Relaxed structures from a DFT study of the step MoO2Cl2 → MoO2Cl* + Cl* on bare rutile SnO2(110)

They can include metastable forms, forms that only their symmetry keeps from distorting, and reference structures, such as a clean host or a free molecule. Many lattices were held, and may come from another functional. Learned potentials proposed many of the starting structures, and made any amorphous part.

A slab (2 Cl, 1 Mo, 98 O and 48 Sn atoms), relaxed in r2SCAN+rVV10 with the first 72 atoms held:
149
Lattice="11.7086 0 0 4.0184 10.9974 0 0 0 25" pbc="T T F"
O 7.163 0.916 4.75
O 9.784 2.749 4.75
O 12.405 4.582 4.75
O 3.318 6.415 4.75
O 5.939 8.248 4.75
O 8.56 10.081 4.75
Sn 5.852 0 5.914
Sn 8.473 1.833 5.914
Sn 11.095 3.666 5.914
Sn 13.716 5.498 5.914
Sn 4.628 7.331 5.914
Sn 7.25 9.164 5.914
O 9.682 0.104 6.035
O 4.644 1.728 6.036
O 12.303 1.937 6.035
O 7.265 3.561 6.036
O 3.216 3.77 6.035
O 9.886 5.394 6.036
O 5.837 5.603 6.035
O 12.507 7.226 6.036
O 8.458 7.436 6.035
O 3.42 9.059 6.036
O 11.079 9.269 6.035
O 6.041 10.892 6.036
Sn 11.706 0 6.32
Sn 2.619 1.833 6.32
Sn 5.24 3.666 6.32
Sn 7.861 5.498 6.32
Sn 10.482 7.331 6.32
Sn 13.104 9.164 6.32
O 7.163 0.916 7.366
O 9.784 2.749 7.366
O 12.405 4.582 7.366
O 3.318 6.415 7.366
O 5.939 8.248 7.366
O 8.56 10.08 7.366
O 11.706 0 8.306
O 2.619 1.833 8.306
O 5.24 3.666 8.306
O 7.861 5.499 8.306
O 10.482 7.332 8.306
O 13.103 9.165 8.306
Sn 7.163 0.916 9.384
Sn 9.784 2.749 9.384
Sn 12.405 4.582 9.384
Sn 3.317 6.415 9.384
Sn 5.939 8.248 9.384
Sn 8.56 10.081 9.384
O 9.226 0.756 9.495
O 5.099 1.077 9.494
O 11.847 2.589 9.495
O 7.72 2.91 9.494
O 2.76 4.421 9.495
O 10.341 4.743 9.494
O 5.381 6.254 9.495
O 12.962 6.576 9.494
O 8.002 8.087 9.495
O 3.875 8.409 9.494
O 10.623 9.92 9.495
O 6.496 10.242 9.494
Sn 1.308 0.916 9.648
Sn 3.929 2.749 9.648
Sn 6.551 4.582 9.648
Sn 9.172 6.415 9.648
Sn 11.793 8.248 9.648
Sn 14.414 10.081 9.648
O 11.706 0 10.916
O 2.619 1.833 10.916
O 5.24 3.666 10.916
O 7.861 5.498 10.916
O 10.482 7.331 10.916
O 13.104 9.164 10.916
O 7.162 0.871 11.491
O 9.8 2.752 11.477
O 12.4 4.606 11.505
O 3.275 6.412 11.482
O 5.963 8.251 11.474
O 8.596 10.061 11.504
Sn 8.468 1.829 12.741
Sn 4.631 7.326 12.709
Sn 11.114 3.672 12.799
Sn 13.7 5.481 12.83
O 3.469 9.008 12.849
Sn 7.26 9.172 12.785
Sn 9.867 10.995 12.834
O 9.658 0.16 12.903
O 4.682 1.672 12.897
O 12.268 1.984 12.912
O 7.297 3.501 12.867
O 3.18 3.822 12.911
O 9.916 5.339 12.885
O 5.796 5.656 12.879
O 8.412 7.481 12.909
Sn 13.134 9.18 12.946
O 6.085 10.837 12.88
Sn 2.622 1.83 13.018
Sn 5.241 3.66 13.009
Sn 7.852 5.481 12.992
O 12.536 7.19 12.991
Sn 10.462 7.315 12.952
O 11.06 9.305 12.998
Sn 4.034 10.994 13.011
O 7.176 0.94 14.129
O 9.76 2.763 14.066
O 3.348 6.449 14.079
O 5.901 8.257 14.094
O 12.398 4.58 14.2
O 8.538 10.069 14.164
O 2.625 1.793 15.034
O 5.265 3.668 15.028
O 7.825 5.474 15.013
O 10.415 7.245 14.995
O 13.266 9.186 14.988
O 4.068 10.917 15.042
Sn 9.785 2.773 16.046
Sn 11.871 8.179 16.013
Sn 3.355 6.382 16.061
Sn 5.909 8.264 16.083
O 10.66 9.904 16.148
O 9.228 0.797 16.226
Sn 7.171 0.939 16.165
O 13.042 6.567 16.214
Sn 8.55 10.072 16.222
O 5.142 1.01 16.299
O 11.769 2.586 16.269
O 2.788 4.474 16.254
Sn 12.428 4.546 16.327
O 10.34 4.729 16.287
O 7.956 8.091 16.278
O 7.794 2.883 16.357
O 5.364 6.329 16.376
Sn 9.108 6.379 16.413
O 6.505 10.155 16.443
Sn 1.295 0.91 16.497
Sn 3.939 2.73 16.469
Sn 6.55 4.568 16.496
O 3.846 8.341 16.477
Sn 14.414 10.122 16.483
O 2.612 1.832 17.643
O 10.574 7.57 17.591
O 12.705 9.195 17.63
O 5.253 3.641 17.654
O 7.862 5.528 17.671
O 15.679 10.995 17.696
O 9.119 9.748 18.278
Mo 10.82 9.255 18.512
Cl 7.343 0.67 18.699
Cl 12.41 4.703 18.675
O 10.98 8.931 20.136

A slab (2 Cl, 1 Mo, 98 O and 48 Sn atoms), relaxed in rev-vdW-DF2 with the first 72 atoms held:
149
Lattice="11.7086 0 0 4.0184 10.9974 0 0 0 25" pbc="T T F"
O 7.163 0.916 4.75
O 9.784 2.749 4.75
O 12.405 4.582 4.75
O 3.318 6.415 4.75
O 5.939 8.248 4.75
O 8.56 10.081 4.75
Sn 5.852 0 5.914
Sn 8.473 1.833 5.914
Sn 11.095 3.666 5.914
Sn 13.716 5.498 5.914
Sn 4.628 7.331 5.914
Sn 7.25 9.164 5.914
O 9.682 0.104 6.035
O 4.644 1.728 6.036
O 12.303 1.937 6.035
O 7.265 3.561 6.036
O 3.216 3.77 6.035
O 9.886 5.394 6.036
O 5.837 5.603 6.035
O 12.507 7.226 6.036
O 8.458 7.436 6.035
O 3.42 9.059 6.036
O 11.079 9.269 6.035
O 6.041 10.892 6.036
Sn 11.706 0 6.32
Sn 2.619 1.833 6.32
Sn 5.24 3.666 6.32
Sn 7.861 5.498 6.32
Sn 10.482 7.331 6.32
Sn 13.104 9.164 6.32
O 7.163 0.916 7.366
O 9.784 2.749 7.366
O 12.405 4.582 7.366
O 3.318 6.415 7.366
O 5.939 8.248 7.366
O 8.56 10.08 7.366
O 11.706 0 8.306
O 2.619 1.833 8.306
O 5.24 3.666 8.306
O 7.861 5.499 8.306
O 10.482 7.332 8.306
O 13.103 9.165 8.306
Sn 7.163 0.916 9.384
Sn 9.784 2.749 9.384
Sn 12.405 4.582 9.384
Sn 3.317 6.415 9.384
Sn 5.939 8.248 9.384
Sn 8.56 10.081 9.384
O 9.226 0.756 9.495
O 5.099 1.077 9.494
O 11.847 2.589 9.495
O 7.72 2.91 9.494
O 2.76 4.421 9.495
O 10.341 4.743 9.494
O 5.381 6.254 9.495
O 12.962 6.576 9.494
O 8.002 8.087 9.495
O 3.875 8.409 9.494
O 10.623 9.92 9.495
O 6.496 10.242 9.494
Sn 1.308 0.916 9.648
Sn 3.929 2.749 9.648
Sn 6.551 4.582 9.648
Sn 9.172 6.415 9.648
Sn 11.793 8.248 9.648
Sn 14.414 10.081 9.648
O 11.706 0 10.916
O 2.619 1.833 10.916
O 5.24 3.666 10.916
O 7.861 5.498 10.916
O 10.482 7.331 10.916
O 13.104 9.164 10.916
O 7.165 0.859 11.512
O 9.809 2.747 11.499
O 12.403 4.602 11.527
O 3.274 6.405 11.505
O 5.97 8.244 11.495
O 8.602 10.052 11.528
Sn 4.632 7.322 12.735
Sn 8.47 1.826 12.763
Sn 11.119 3.67 12.839
Sn 7.262 9.169 12.819
O 9.661 0.157 12.945
O 4.683 1.67 12.92
O 7.298 3.5 12.886
O 9.916 5.337 12.905
Sn 13.7 5.475 12.87
O 5.799 5.651 12.924
O 8.413 7.476 12.949
O 3.471 9.006 12.864
O 6.086 10.835 12.901
Sn 9.869 10.99 12.871
O 12.272 1.978 12.958
O 3.185 3.816 12.954
Sn 7.855 5.478 13.03
O 12.537 7.187 13.022
Sn 10.465 7.312 12.977
Sn 13.136 9.173 12.97
O 11.063 9.301 13.044
Sn 2.626 1.826 13.061
Sn 5.245 3.655 13.051
Sn 4.035 10.989 13.052
O 9.751 2.768 14.111
O 3.347 6.455 14.129
O 5.895 8.259 14.144
O 7.174 0.946 14.176
O 8.535 10.073 14.221
O 12.397 4.58 14.257
O 10.417 7.232 15.041
O 13.286 9.164 15.035
O 2.641 1.767 15.1
O 5.279 3.647 15.095
O 7.838 5.452 15.075
O 4.088 10.882 15.107
Sn 9.788 2.766 16.103
Sn 3.36 6.376 16.124
Sn 11.876 8.168 16.068
Sn 5.907 8.262 16.147
Sn 7.18 0.925 16.227
O 10.666 9.891 16.226
O 9.237 0.782 16.268
O 11.778 2.573 16.316
O 2.797 4.459 16.309
O 13.046 6.553 16.316
O 7.961 8.081 16.334
Sn 8.557 10.059 16.3
O 5.15 1 16.396
Sn 12.437 4.534 16.424
O 10.35 4.721 16.374
O 7.801 2.871 16.468
O 5.372 6.319 16.451
Sn 9.114 6.371 16.491
Sn 1.298 0.897 16.575
Sn 3.946 2.719 16.552
Sn 6.556 4.561 16.578
O 3.851 8.329 16.592
O 6.511 10.145 16.564
Sn 14.418 10.106 16.567
O 2.607 1.832 17.747
O 10.589 7.549 17.673
O 12.722 9.174 17.712
O 11.651 0.004 17.802
O 5.252 3.641 17.762
O 7.865 5.529 17.776
O 9.125 9.728 18.385
Mo 10.838 9.239 18.607
Cl 7.377 0.645 18.794
Cl 12.427 4.658 18.789
O 11.007 8.902 20.241

A slab (2 Cl, 1 Mo, 98 O and 48 Sn atoms), relaxed in PBEsol with the first 72 atoms held:
149
Lattice="11.7086 0 0 4.0184 10.9974 0 0 0 25" pbc="T T F"
O 7.163 0.916 4.75
O 9.784 2.749 4.75
O 12.405 4.582 4.75
O 3.318 6.415 4.75
O 5.939 8.248 4.75
O 8.56 10.081 4.75
Sn 5.852 0 5.914
Sn 8.473 1.833 5.914
Sn 11.095 3.666 5.914
Sn 13.716 5.498 5.914
Sn 4.628 7.331 5.914
Sn 7.25 9.164 5.914
O 9.682 0.104 6.035
O 4.644 1.728 6.036
O 12.303 1.937 6.035
O 7.265 3.561 6.036
O 3.216 3.77 6.035
O 9.886 5.394 6.036
O 5.837 5.603 6.035
O 12.507 7.226 6.036
O 8.458 7.436 6.035
O 3.42 9.059 6.036
O 11.079 9.269 6.035
O 6.041 10.892 6.036
Sn 11.706 0 6.32
Sn 2.619 1.833 6.32
Sn 5.24 3.666 6.32
Sn 7.861 5.498 6.32
Sn 10.482 7.331 6.32
Sn 13.104 9.164 6.32
O 7.163 0.916 7.366
O 9.784 2.749 7.366
O 12.405 4.582 7.366
O 3.318 6.415 7.366
O 5.939 8.248 7.366
O 8.56 10.08 7.366
O 11.706 0 8.306
O 2.619 1.833 8.306
O 5.24 3.666 8.306
O 7.861 5.499 8.306
O 10.482 7.332 8.306
O 13.103 9.165 8.306
Sn 7.163 0.916 9.384
Sn 9.784 2.749 9.384
Sn 12.405 4.582 9.384
Sn 3.317 6.415 9.384
Sn 5.939 8.248 9.384
Sn 8.56 10.081 9.384
O 9.226 0.756 9.495
O 5.099 1.077 9.494
O 11.847 2.589 9.495
O 7.72 2.91 9.494
O 2.76 4.421 9.495
O 10.341 4.743 9.494
O 5.381 6.254 9.495
O 12.962 6.576 9.494
O 8.002 8.087 9.495
O 3.875 8.409 9.494
O 10.623 9.92 9.495
O 6.496 10.242 9.494
Sn 1.308 0.916 9.648
Sn 3.929 2.749 9.648
Sn 6.551 4.582 9.648
Sn 9.172 6.415 9.648
Sn 11.793 8.248 9.648
Sn 14.414 10.081 9.648
O 11.706 0 10.916
O 2.619 1.833 10.916
O 5.24 3.666 10.916
O 7.861 5.498 10.916
O 10.482 7.331 10.916
O 13.104 9.164 10.916
O 7.161 0.865 11.503
O 9.802 2.75 11.489
O 12.4 4.605 11.518
O 3.271 6.408 11.494
O 5.966 8.248 11.485
O 8.598 10.058 11.518
Sn 4.63 7.324 12.716
Sn 8.466 1.826 12.75
Sn 11.115 3.671 12.817
Sn 7.261 9.171 12.801
O 9.659 0.157 12.921
O 4.68 1.673 12.91
O 12.27 1.98 12.931
O 7.295 3.502 12.876
O 3.182 3.817 12.93
O 9.914 5.34 12.896
Sn 13.698 5.476 12.851
O 5.797 5.653 12.897
O 8.413 7.477 12.927
O 3.468 9.008 12.855
O 6.083 10.837 12.891
Sn 9.866 10.993 12.854
Sn 2.623 1.827 13.037
Sn 5.242 3.658 13.028
Sn 7.852 5.479 13.008
O 12.534 7.19 13.011
Sn 10.462 7.314 12.963
Sn 13.133 9.177 12.956
O 11.061 9.301 13.021
Sn 4.032 10.991 13.028
O 9.754 2.764 14.084
O 3.347 6.45 14.097
O 5.897 8.256 14.112
O 7.176 0.942 14.152
O 12.396 4.578 14.227
O 8.536 10.07 14.192
O 7.827 5.461 15.04
O 10.414 7.238 15.018
O 13.274 9.174 15.01
O 2.629 1.781 15.064
O 5.268 3.66 15.059
O 4.073 10.901 15.071
Sn 11.874 8.17 16.038
Sn 9.783 2.769 16.07
Sn 3.357 6.378 16.084
Sn 5.903 8.262 16.107
Sn 7.174 0.93 16.198
O 10.66 9.897 16.191
O 9.231 0.792 16.257
O 5.144 1.003 16.348
O 11.767 2.579 16.298
O 2.792 4.469 16.284
O 10.343 4.723 16.336
O 13.045 6.558 16.272
O 7.952 8.084 16.309
Sn 8.55 10.063 16.263
O 7.797 2.874 16.422
Sn 12.432 4.537 16.377
O 5.363 6.326 16.426
Sn 9.105 6.372 16.443
Sn 1.292 0.901 16.526
Sn 3.94 2.724 16.5
Sn 6.55 4.563 16.529
O 3.847 8.332 16.533
O 6.504 10.146 16.504
Sn 14.414 10.112 16.517
O 10.576 7.561 17.626
O 2.605 1.832 17.683
O 5.251 3.638 17.698
O 7.859 5.527 17.714
O 12.709 9.187 17.664
O 15.678 10.989 17.739
O 9.119 9.738 18.323
Mo 10.827 9.251 18.536
Cl 7.356 0.642 18.735
Cl 12.421 4.666 18.725
O 10.995 8.938 20.167
